{"compound": "low-density amorphous InGaZnO4 (5.53 g/cm³)", "system": "H atom (neighbours Ga at 1.67 Å (which has 3 O), Zn at 1.77 Å (3 O); nearest O at 2.67 and 2.74 Å) at an O vacancy holding two H (charge +2; as one H on metal and a hydroxyl; the missing O was bonded to 2 In, 1 Ga and 1 Zn; nearest metals Ga at 1.7 Å, Zn at 2.0 Å, In at 2.6 Å, In at 2.9 Å and Ga at 3.1 Å)", "method": "HSE06 on r2SCAN geometries", "remark": "such values missed their lab check, which had only other elements; a learned potential made the glass", "quadrupole coupling C_Q of ²H [MHz]": 0.077, "field-gradient asymmetry η": 0.08}
{"compound": "a-InGaZnO (In:Ga:Zn = 1:3:6)", "system": "H atom (of a hydroxyl; nearest O at 0.999 and 1.67 Å; its O has Ga at 1.97 Å (which has 4 O), Zn at 2.09 Å (4 O), In at 2.52 Å (4 O)) at interstitial H (charge -1; as a hydroxyl; nearest metals Ga at 2.4 Å, Zn at 2.6 Å, In at 2.7 Å, In at 2.7 Å and Zn at 3.0 Å)", "method": "r²SCAN", "remark": "such values missed their lab check, which had only other elements; a learned potential made the glass; metals trap two of the electrons, and in HSE06 such forms are almost never as stable as charge +1", "quadrupole coupling C_Q of ²H [MHz]": 0.195, "field-gradient asymmetry η": 0.04}
{"compound": "a-Ga2O3", "system": "H atom (of a hydroxyl; nearest O at 1.006 and 1.57 Å; its O has Ga at 2.00 Å (which has 6 O), Ga at 2.00 Å (5 O), Ga at 2.32 Å (5 O)) at interstitial H (charge +1; as a hydroxyl; nearest metals Ga at 2.4 Å, Ga at 2.5 Å, Ga at 2.6 Å, Ga at 2.6 Å and Ga at 2.7 Å)", "method": "HSE06 on r2SCAN geometries", "remark": "such values missed their lab check, which had only other elements; a learned potential made the glass", "quadrupole coupling C_Q of ²H [MHz]": 0.174, "field-gradient asymmetry η": 0.01}
{"compound": "a-In2O3", "system": "H atom (neighbours In at 1.90 Å (which has 5 O), In at 2.02 Å (5 O); nearest O at 2.52 and 2.56 Å) at interstitial H (charge -1; as H on metal; nearest metals In at 1.9 Å, In at 2.0 Å, In at 2.8 Å, In at 2.8 Å and In at 3.1 Å)", "method": "HSE06 on r2SCAN geometries", "remark": "such values missed their lab check, which had only other elements; a learned potential made the glass; usually not the lowest form at this charge; includes a lasting rearrangement of the glass; the sign means little, as η is near 1", "quadrupole coupling C_Q of ²H [MHz]": 0.034, "field-gradient asymmetry η": 0.90}
{"compound": "amorphous In-Ga-Zn oxide (In:Ga:Zn = 3:1:1)", "system": "H atom (of a hydroxyl; nearest O at 0.972 and 2.05 Å; its O has In at 2.20 Å (which has 5 O), In at 2.26 Å (5 O), In at 2.36 Å (4 O)) at an O vacancy holding two H (charge +2; as one H on metal and a hydroxyl; the missing O was bonded to 2 In and 2 Zn; nearest metals In at 2.0 Å, Zn at 2.2 Å, In at 2.4 Å, Zn at 2.7 Å and Zn at 3.1 Å)", "method": "r²SCAN", "remark": "such values missed their lab check, which had only other elements; a learned potential made the glass", "quadrupole coupling C_Q of ²H [MHz]": 0.276, "field-gradient asymmetry η": 0.03}
{"compound": "a-InGaZnO (In:Ga:Zn = 1:1:4)", "system": "H atom (of a hydroxyl; nearest O at 0.977 and 2.07 Å; its O has Zn at 2.16 Å (which has 5 O), In at 2.20 Å (6 O), In at 2.26 Å (6 O)) at interstitial H (charge +1; as a hydroxyl; nearest metals Zn at 2.5 Å, Zn at 2.5 Å, In at 2.6 Å, Zn at 2.7 Å and In at 2.7 Å)", "method": "HSE06 on r2SCAN geometries", "remark": "such values missed their lab check, which had only other elements; a learned potential made the glass; includes a lasting rearrangement of the glass", "quadrupole coupling C_Q of ²H [MHz]": 0.263, "field-gradient asymmetry η": 0.02}
{"compound": "a-InGaZnO (In:Ga:Zn = 1:2:1)", "system": "H atom (of a hydroxyl; nearest O at 0.978 and 1.95 Å; its O has Zn at 2.02 Å (which has 5 O), Zn at 2.19 Å (4 O), In at 2.21 Å (5 O)) at interstitial H (charge +1; as a hydroxyl; nearest metals Zn at 2.3 Å, Ga at 2.5 Å, In at 2.7 Å, Zn at 2.8 Å and Ga at 3.0 Å)", "method": "HSE06 on r2SCAN geometries", "remark": "such values missed their lab check, which had only other elements; a learned potential made the glass; includes a lasting rearrangement of the glass", "quadrupole coupling C_Q of ²H [MHz]": 0.254, "field-gradient asymmetry η": 0.05}